Computed values

When Ca₅Ag in C2/m is calculated with r2SCAN, the volume is 37.1 A^3/atom.
When Ru5GaAl4 in P4/mmm is calculated with r2SCAN, the volume is 13.3 A^3/atom.